crystal; system; method; remark; result
the reaction SiClI* → SiCl* + I* on Si-terminated hexagonal MoSi2(10-11); -; r2SCAN+rVV10//rev-vdW-DF2; "the same calculation in rev-vdW-DF2 missed its lab check; the surface itself rearranges; the saddle has no imaginary mode on a rigid slab; the barrier may be too low, as DFT didn't follow the whole path"; activation barrier relative to the adsorbed reactant 0.29 eV
Ti(CH3)Cl* decomposition to TiCl* + CH3* on an Al-terminated γ-TiAl(110) slab; -; r2SCAN+rVV10//rev-vdW-DF2; "the same calculation in rev-vdW-DF2 missed its lab check; the energy of spin polarization is rev-vdW-DF2's; the slab's lower magnetic state isn't used"; activation barrier relative to the adsorbed reactant 1.20 eV
reaction Al(C2H5)2(Cp)* → Al(C2H5)2* + (Cp)* on Al-terminated RuAl(100); -; optB88-vdW//rev-vdW-DF2; the same calculation in rev-vdW-DF2 missed its lab check; "activation barrier relative to the adsorbed reactant 0.45 eV; transition-state energy referenced to the vapour-phase reactant -1.41 eV"
SiHOC(CH3)(CHC(CH3)(O))* → acac* + SiH* on Co(0001); acac: acetylacetonate; RPBE//rev-vdW-DF2; -; activation barrier relative to the adsorbed reactant 0.76 eV
BHOC(CH3)(CHC(CH3)(O))* → acac* + BH* on Cu(111); acac: acetylacetonate; rev-vdW-DF2; this method missed its lab check; activation barrier relative to the adsorbed reactant 1.10 eV
elementary step CH3CHCH2N(CH3)CH3* + * → CH3N(CH3)CH2CHCH2* + H* on θ-CuAl2(001) with Al termination; -; r2SCAN+rVV10//rev-vdW-DF2; the same calculation in rev-vdW-DF2 missed its lab check; activation barrier relative to the adsorbed reactant 1.62 eV
cyclo[CCCH2CH2CCCH2CH]_ad → CCH2CH2CCCH2CHC_ad on the (0001) surface of Ru; -; rev-vdW-DF2; this method missed its lab check; activation barrier relative to the adsorbed reactant 0.44 eV
dissociation of adsorbed SiClF2 into SiF2* and Cl* on Si-terminated TaSi2(10-12); -; optB88-vdW//rev-vdW-DF2; the same calculation in rev-vdW-DF2 missed its lab check; activation barrier relative to the adsorbed reactant 0.29 eV
dissociation of adsorbed SiF2I2 into SiF2I* and I* on Si-terminated NiSi2(111); -; optB88-vdW//rev-vdW-DF2; the same calculation in rev-vdW-DF2 missed its lab check; "activation barrier relative to the adsorbed reactant 0.26 eV; transition-state energy referenced to the vapour-phase reactant -0.35 eV"
the reaction SiH(CH3)2* → Si(CH3)2* + H* on Mo(110); -; rev-vdW-DF2; this method missed its lab check; activation barrier relative to the adsorbed reactant 0.14 eV
fragmentation of surface-bound CHCHCC into surface-bound CHCHC and a carbon adatom on the (001) face of beta-Mo2N terminated by molybdenum and nitrogen; -; r2SCAN+rVV10//rev-vdW-DF2; "the same calculation in rev-vdW-DF2 missed its lab check; a much lower path may exist"; activation barrier relative to the adsorbed reactant 1.29 eV
surface decomposition of CCHCHCHCHC* to CCHCHCCHC* + H* on the Si termination of TiSi2(111) in the C54 phase; -; r2SCAN+rVV10//rev-vdW-DF2; "the same calculation in rev-vdW-DF2 missed its lab check; the surface itself rearranges; the barrier may be far too high, as the path may not begin at the reactant's lowest pose"; activation barrier relative to the adsorbed reactant 1.27 eV